DFT results

a-InGaZnO4 at a low density of 5.24 g/cm³, O atom (bonded to 1 In, 1 Ga and 1 Zn; to 2 In, 1 Ga and 1 Zn without the defect; 2.93 Å from the defect) at an O vacancy holding one H (charge -1; as H on metal; the missing O was bonded to 2 In and 2 Zn; nearest metals In at 1.5 Å, In at 2.1 Å, Zn at 2.5 Å, Zn at 2.6 Å and Ga at 3.9 Å)
functional: r2SCAN
remark: such values missed their lab check; a learned potential made the glass; metals trap two of the electrons, and in HSE06 such forms are almost never as stable as charge +1
quadrupole coupling C_Q of ¹⁷O: 3.50 MHz
field-gradient asymmetry η: 0.44